{"compound": "MoO3 (amorphous, OH: 4.1 nm⁻², Mo native oxide model) vs SiO2 (amorphous, OH: 4.1 nm⁻²)", "system": "initial uptake of (1,3-cyclohexadiene)(p-cymene)ruthenium with no inhibitor, P_prec = 10 Pa", "method": "transition-state theory on rev-vdW-DF2//r2SCAN+rVV10 (no better than guessing on published processes)", "remark": "this method missed its lab check on sticking probabilities; first steps on ideal surfaces, not a film's selectivity; one patch of a glass that a learned potential made; the limits are for a further step that takes 1 s or no time; the slab has a lower form; this approach missed its lab check on selectivity; uptake on SiO2 may be too low; uptake on oxidised Mo is rough", "lower limit of log10 of the uptake rate on oxidised Mo over that on SiO2 at 150 °C": -5.8, "lower limit of log10 of the uptake rate on oxidised Mo over that on SiO2 at 250 °C": -5.0, "lower limit of log10 of the uptake rate on oxidised Mo over that on SiO2 at 350 °C": -4.0, "upper limit of the base-10 logarithm of the uptake rate on oxidised molybdenum relative to SiO2 at 150 °C": 9.8, "upper limit of the base-10 logarithm of the uptake rate on oxidised molybdenum relative to SiO2 at 250 °C": 8.2, "upper limit of the base-10 logarithm of the uptake rate on oxidised molybdenum relative to SiO2 at 350 °C": 8.4}